Simulation summary

Calculations on the (001) surface of VNbO4 [C2/m] (6.2 Å film) with AM05 yield a magnetic moment of 0.33 μ_B/atom.
Calculations on KLiMgO2 [C2/m] with MACE-MPA-0+D3(BJ) (machine-learned potential) yield a compression modulus of 56 GPa.
Calculations on Se substituting for S (next to 3 Co and 1 S) in Co3CuS8 [R-3] (1 in 16) with r2SCAN+SOC yield a mean density of states in a window of roughly ±0.4 eV centred on EF of 0.551 states/eV per atom.
With LDA, we obtain for the (100) facet of In4Sn [P4/nbm] (t_film = 12.9 Å) a vacuum work function of 4.08 eV.
Calculations on Pb-site Al (Al_Pb) in CaPb4S5 [I4/m] (sublattice concentration 1/12) with r2SCAN+SOC yield a theoretical largest gap near EF of 1.067 eV and a theoretical energy separation between the highest filled and lowest empty states of 0.000 eV.
With PET-MAD-S 1.6 (machine-learned potential), we obtain for TiNbSi4 [F222] an average volume per atom of 14.2 Å3/atom.
Calculations on In4AsPSb2 [I-4] with GAM yield a longitudinal acoustic velocity (polycrystalline average) of 3.690 km/s, a shear sound speed (polycrystalline) of 2.155 km/s and a Debye characteristic temperature from elastic data of 221.4 K.
With HSE06, we obtain for Zr8C4O3 [C2/m] a mean density of states in a window of roughly ±0.4 eV centred on EF of 0.271 states/eV per atom.
With r2SCAN+SOC, we obtain for Ta-site Ru (Ru_Ta) in ditantalum silicide [I4/mcm] (sublattice concentration 1/16) a mean density of states in a window of roughly ±0.4 eV centred on EF of 0.519 states/eV per atom.
With GGA-PBEsol, we obtain for the (11-20) facet of ZrCo2P2 [P-3m1] (t_film = 7.3 Å) a surface energy γ of 2.17 J/m^2.
Calculations on the (110) facet of TiNbWAl [F-43m] (t_film = 6.7 Å) with PET-OMat-S (machine-learned potential) yield a surface energy γ of 2.11 J/m^2.
Calculations on Cu-site Cd (Cd_Cu) in Pt3AgCu2Al2 [Pmmm] (sublattice concentration 1/8) with r2SCAN+SOC yield a mean density of states in a window of roughly ±0.4 eV centred on EF of 0.270 states/eV per atom.